At the PBEsol level, substitutional Sb on the S site in triclinic K₂WO₃S in P1̄, no. 2 (1 in 4) shows a net spin magnetic moment per cell of 1 Bohr magnetons and a largest on-site spin moment of 0.298 Bohr magnetons.
According to r2SCAN+D3(BJ), the orthorhombic ordered In₀.₆Al₀.₄P₀.₂As₀.₈(100) surface in Imm2, no. 44 (6.2 Å film) has a calculated Eg (direct) of 0.962 eV.
According to r2SCAN, monoclinic Ru₄Co₃Ir₅ in C2, no. 5 has a volume of 13.2 Å3/atom.
At the r2SCAN level, the (010) surface of BeGeN2 in Pna21 (14.8 Å film) shows an ionization energy of 6.26 eV.
At the r2SCAN level, neutral antisite Cu on the Mg sublattice in trigonal Mg₃Y₃Au₂Cu in P31m, no. 157 (27-atom cell) shows an electronic DOS in a window of about ±0.4 eV centered on the Fermi energy of 0.731 states/eV per atom.
At the HSE06 level, a neutral native Al interstitial in orthorhombic SrPtCuAl₅ in Imm2, no. 44 (32-atom cell) shows an electronic DOS in a window of about ±0.4 eV centered on the Fermi energy of 0.252 states/eV per atom.
According to r2SCAN, the monoclinic MgAuBiTe₃(100) surface in P2₁/m, no. 11 (8.4 Å film) has an electronic DOS in a window of about ±0.2 eV centered on the Fermi energy of 0.062 states/eV per atom.
At the MACE-MPA-0 (machine-learned potential) level, substitutional Zn on the Ga site in trigonal ordered Ga₀.₅Al₀.₅As in P3̄m1, no. 164 (1 in 9) shows a substitution energy of 0.22 eV.
According to r2SCAN, substitutional Te on the S site (next to 3 Sn) in monoclinic HfSn₃S₂Se₆ in Pm, no. 6 (1 in 8) (remark: doubtful: it includes the strain energy of another functional's geometry) has a substitution energy of 0.61 eV.
At the r2SCAN+D3(BJ)-ATM level, cubic NbMo₁₅ in Pm3̄m, no. 221 shows an electronic DOS in a window of about ±0.4 eV centered on the Fermi energy of 0.557 states/eV per atom.
According to r2SCAN, substitutional N on the O site in rhombohedral Li₈PtO₆ in R3̄, no. 148 (16.7% N) has a net spin magnetic moment per cell of 1 Bohr magnetons and a largest on-site spin moment of 0.611 Bohr magnetons.
At the rev-vdW-DF2 level, substitutional Al on the Sn site in monoclinic Sr₂CaSnTe₄ in P2/m, no. 10 (1 in 4) (remark: doubtful: it includes the strain energy of another functional's geometry) shows a substitution energy of 0.85 eV.